DFT results

monoclinic HfO2 [P21/c], Ca on Hf's site next to interstitial H, charge -1, C1 symmetry, local vibrational mode: the highest of 3, mainly a stretch of O-H
functional: r²SCAN
remark: rough, as the stretch pulls hard on its neighbours
ω_harm: 3169 cm⁻¹
harmonic wavenumber with deuterium substituted for the hydrogen atom of the defect: 2312 cm⁻¹
¹⁸O-labelled mode wavenumber in the harmonic approximation (label replacing one ¹⁶O at 0.99 Å from the H of the defect): 3158 cm⁻¹

otherwise hydrogen-saturated 2×1 silicon (001) surface, band of the scissor of SiH2 bonded to C and Cl (one mode per cell) at the reacting site after the step SiH2Cl2(g) → SiH2Cl* + Cl* (at the two atoms of one dimer (bare Si and bare C)), computational cell 2.4 nm² in area
functional: rev-vdW-DF2
remark: not checked against measurements; the product may have lower forms
out-of-plane IR intensity per cell: 1.8 km/mol

β-Si3N4(0001) with 6.0 NH2 and 6.0 NH per nm², band of the Si-N stretch of NH2 bonded to Si (mixed with the motion of the slab's own bonds; one mode per cell) at the reacting site after the step N-H* + Hf(NMe2)4 → N-Hf(NMe2)3* + HNMe2, 1.5 nm² cell
functional: rev-vdW-DF2
remark: the product may have lower forms
bond length averaged over the stretching bonds: 1.723 Å

gaseous SiMe3I, name: iodotrimethylsilane
functional: PBE0-D3(BJ)//ωB97X-D3(BJ)
remark: not checked against measurements; the ion is at best metastable; a dipole-bound anion wouldn't show in this basis
EA (adiabatic, anion made up of loosely associated fragments): -0.12 eV

Si2N2O [Cmc21], Co on Si's site, in its lowest form at each charge
functional: DD-r2SCAN
remark: not checked against measurements
Ω_rel at q = 0: 6.0 Å3

reactant complex for CH3CH2OH + cyclo[OSiH2OSiH2OSiH2OSiH2] → CH3CH2OSiH2OSiH2OSiH2OSiH2OH in the gas phase, singlet; second reactant: a molecular model of a siloxane ring of four Si; surface modeled: silica
functional: r2SCAN-D4//ωB97X-D3(BJ)
remark: not checked against measurements
enthalpy at 298 K with respect to the infinitely separated reactants: -29.7 kJ mol⁻¹

bare (111)-oriented copper surface, ordered monolayer of the alkyne C8H6 (R-C≡CH → RCC* + ½ H2, R = phenyl), Γ = 4.55 molecules nm⁻², 2/cell
functional: rev-vdW-DF2
average number of bonds formed with the substrate: 3 per molecule
average C(molecule)–Cu(surface) bond distance: 2.03 Å

Zr-doped SrTiO3 perovskite (1 Zr replacing Ti per 4 f.u.), P4 film in (001) orientation, strained -2% along both in-plane directions, a ≤ b in the pseudocubic basis
functional: GGA-PBEsol
remark: the same calculation in r2SCAN+rVV10 missed its lab check; for one orientation of the dopants; the cell is polar, so this may be a frozen ferroelectric's response; r2SCAN+rVV10 missed a lab check of how strain shifts anatase's soft mode; omits the quantum motion that keeps real SrTiO3 non-polar
soft-mode frequency along the a axis: 61 cm⁻¹
b-axis soft-mode frequency: 61 cm⁻¹
ω_soft (E ∥ c): 162 cm⁻¹
soft-mode share of the a-axis lattice permittivity: 0.11
fractional soft-mode contribution to ε_ion along b: 0.11
soft-mode share of the c-axis lattice permittivity: 0.46

amorphous In-Ga-Zn oxide (In:Ga:Zn = 2:2:1), O atom (bonded to 2 In, 1 Ga and 1 Zn; to 1 In, 1 Ga and 1 Zn without the defect; 3.45 Å from the defect) at interstitial H (charge +1; as a hydroxyl; nearest metals Ga at 2.4 Å, Zn at 2.5 Å, Ga at 2.5 Å, Ga at 2.8 Å and In at 2.9 Å)
functional: LAK on r2SCAN geometries
remark: such values missed their lab check; a learned potential made the glass; includes a lasting rearrangement of the glass
¹⁷O quadrupolar coupling constant C_Q: -1.56 MHz

gallium zinc oxide (amorphous, 5 Ga per 1 Zn), O atom (bonded to 2 Ga and 1 Zn; 2.87 Å from the defect) at an O vacancy holding one H (charge +1; as H on metal; the missing O was bonded to 3 Ga; nearest metals Ga at 2.0 Å, Ga at 2.4 Å, Ga at 2.5 Å, Ga at 3.1 Å and Zn at 3.5 Å)
functional: r²SCAN
remark: not checked against measurements; a learned potential made the glass; without the cell's charged background, about 0.2 eV higher per unit of positive charge; with the core hole its sign may differ
O 1s XPS binding energy shift (initial-state approximation) referenced to the mean of all O sites in the defect-free film: -0.21 eV
initial-state chemical shift of the O 1s XPS binding energy from the same atom's defect-free value: -0.10 eV

monoclinic P21/c HfO2 with 9.38% cation-site Cd doping and 4.69% of O sites vacant for charge compensation, fully relaxed, single Hf29Cd3O61 SQS
functional: r2SCAN+rVV10
effective coordination number (ECN) of Cd: 5.3
average bond distance of Cd to its bonded neighbors: 2.258 Å
effective coordination number (ECN) of Hf: 6.5
average bond distance of Hf to its bonded neighbors: 2.116 Å
effective coordination number (ECN) of O: 3.3
average bond distance of O to its bonded neighbors: 2.123 Å

the reaction SiH(CH3)3* → Si(CH3)3* + H* on Ir(111) precovered with 11.6 F per nm², 1.03 nm² cell
functional: optB88-vdW//rev-vdW-DF2
remark: the same calculation in rev-vdW-DF2 missed its lab check on clean surfaces' barriers; the clean surface's value is doubtful; it binds differently on the clean surface
transition-state energy relative to that on the clean surface, both referenced to the gas phase: -1.64 eV